DFT results

compound  space group  case  functional  remark  result
MoRu2Al  Fm-3m, No. 225  (110) slab, 8.6 Å thin film  DFT (PBEsol)  -  surface formation energy 2.4 J/m2
YZnAsO  P4/nmm, No. 129  -  DFT-LDA  doubtful: it includes the strain energy of another functional's geometry  enthalpy of formation -2.0 eV/atom
InSc2AlO6  Cm, No. 8  -  WC  -  CBM effective mass 0.40 m_e
InGaAl3N5  R3m  Pb substituting for In, 1 in 4  r²SCAN+rVV10  doubtful: it includes the strain energy of another functional's geometry  substitution energy 2.7 eV
2H-tungsten ditelluride  -  nanosheet, 1 layer thick  DFT (PBE)  -  calculated minimum direct band gap 1.110 eV
Ga2AsSb  -  slab model of the (11-20) surface, parent-cubic {110} orientation, with a thickness of about 8 Å  DFT-LDA  -  electron affinity (EA) 4.2 eV
WMo2Si6  C222, No. 21  (001) slab, 19.7 Å thin film  DFT (PBEsol)  -  surface formation energy 2.2 J/m2
Ga2Al3As4Sb  R3m  -  DFT-LDA  doubtful: it includes the strain energy of another functional's geometry  enthalpy of formation -0.3 eV/atom
LaPd2Al2  P4/nmm, No. 129  -  DFT (PBE)  -  mean density of states in a window of roughly ±0.2 eV centred on EF 0.761 states/eV per atom
ReSTe  F-43m, No. 216  (001) slab, 10.0 Å thin film  DFT (PBE)  -  work function φ 4.4 eV
CoNiCu  Imm2, No. 44  (010) slab, 3.5 Å thin film  DFT (PBE)  -  magnetic moment per atom 0.8 Bohr magnetons per atom
Zn3SSe2  P63mc, No. 186  (10-10) slab, 10.3 Å thin film  RPBE  -  VBM depth below vacuum 5.8 eV
Ti2Mo2CN  I-4m2, No. 119  (100) slab, 8.4 Å thin film  DFT-LDA  doubtful: it includes the strain energy of another functional's geometry  surface formation energy 2.4 J/m2
Zr2VC3  Immm, No. 71  -  DFT (PBEsol)  -  mean density of states in a window of roughly ±0.4 eV centred on EF 0.355 states/eV per atom; Γ-point frequency of the computational cell's topmost phonon branch 676.9 cm⁻¹; ħω_p (directional average) 4.275 eV; ρ × λ (directional average) 12.76 10⁻¹⁶ Ω m²; energy relative to the composition-weighted average of ZrC and VC in their Fm-3m forms 142.4 meV per atom
TaNO  C2/m, No. 12  (100) slab, 18.6 Å thin film  PW91  -  electron affinity (EA) 4.7 eV
HfSnS4  Imma  -  PET-MAD-S 1.6 (machine-learned potential)  -  polycrystalline shear modulus in the Voigt-Reuss-Hill approximation 27.61 GPa; Young's modulus (Voigt–Reuss–Hill average) 68.59 GPa